First-principles data

1. zinc-blende GaAs in F-43m, interstitial C, charge +1, spin 1/2, about C2v symmetry, nucleus: Ga with 4 As at 2.44 to 2.45 Å, 6.21 Å from the atom with the most spin, mean of 2 alike: r2SCAN on HSE06 geometries (remark: the isotropic part lacks core polarization; in a test radical the isotropic part was over 25% off the all-electron value) isotropic ⁶⁹Ga hyperfine coupling a 11.7 MHz, axial ⁶⁹Ga hyperfine coupling b (A∥ = a + 2b) 0.43 MHz
2. IGZO (InGaZnO₄) in No. 10, Ga vacancy defect next to an Al-for-Ga substitution, Ga and Zn ordered in rows, charge -2, spin 1/2, about Cs symmetry, nucleus: Ga with 4 O at 1.80 to 1.94 Å, 4.09 Å from the atom with the most spin, mean of 2 alike: DD-PBE0 on HSE06 geometries (remark: the isotropic part lacks core polarization) isotropic ⁶⁹Ga hyperfine coupling a -2.55 MHz, axial ⁶⁹Ga hyperfine coupling b (A∥ = a + 2b) 0.20 MHz
3. β-Ga2O3 in C2/m, Co on Ga's site, charge -1, spin 3/2, on the Ga site with 6 O at a mean 2.00 Å, about Cs symmetry, nucleus: Ga with 4 O at 1.81 to 1.87 Å, 3.34 Å from the atom with the most spin, mean of 2 alike: r2SCAN on HSE06 geometries (remark: the isotropic part lacks core polarization; in a test radical the isotropic part was over 25% off the all-electron value) isotropic ⁶⁹Ga hyperfine coupling a 3.27 MHz, axial ⁶⁹Ga hyperfine coupling b (A∥ = a + 2b) 0.38 MHz
4. wurtzite GaN in P63mc, F on N's site, charge +1, spin 1/2, about Cs symmetry, nucleus: Ga with 4 N at 1.94 to 1.95 Å, 3.13 Å from the atom with the most spin, mean of 2 alike: hybrid DFT (HSE06) (remark: this charge is never the stable one; the isotropic part lacks core polarization) isotropic ⁶⁹Ga hyperfine coupling a 66.0 MHz, axial ⁶⁹Ga hyperfine coupling b (A∥ = a + 2b) 2.98 MHz
5. zinc-blende GaP in F-43m, vacancy of P, charge 0, spin 1/2, about Cs symmetry, nucleus: Ga with 4 P at 2.36 to 2.37 Å, 3.92 Å from the atom with the most spin, mean of 2 alike: hybrid DFT (HSE06) (remark: this charge is never the stable one; the isotropic part lacks core polarization) isotropic ⁶⁹Ga hyperfine coupling a 59.3 MHz, axial ⁶⁹Ga hyperfine coupling b (A∥ = a + 2b) 3.52 MHz